Calculations on GaBP2 in P-4m2 with PBEsol yield a volume per atom of 15 Å3/atom.